Simulation summary

Crystal  Symmetry  System  Functional  Remark  Franck–Condon relaxation energy in charge state +1 after a vertical transition from charge state 0 [eV]  Huang–Rhys factor on the q = +1 potential energy surface, starting from the q = 0 structure  Effective phonon energy ħΩ in charge state +1, along the +1/0 configuration coordinate [meV]  Franck–Condon relaxation energy in charge state 0 after a vertical transition from charge state +1 [eV]  Huang–Rhys factor on the q = 0 potential energy surface, starting from the q = +1 structure  Effective phonon energy ħΩ in charge state 0, along the +1/0 configuration coordinate [meV]
monoclinic HfO2  P21/c  interstitial Co, net spin 2 μB at charge +1 and 1 μB at charge 0, in a metastable form at charge +1  HISS  such values missed their lab check  1.35  51  22  1.48  49  26